Simulation summary

zinc-blende aluminum phosphide [F4̄3m, cubic], +1% uniaxial strain along [110] by PET-OMAD-S (machine-learned potential) -> V/N 20.6 Å³/atom